HSE06 on r2SCAN geometries predicts that an O atom (bonded to 3 In at 2.05 to 2.13 Å) in a-InGaZnO$_4$ (low density, 5.24 g/cc) (pristine, quenched model 8) (remark: such values missed their lab check; a learned potential made the glass) has a NQCC C_Q for ¹⁷O of 5.98 MHz.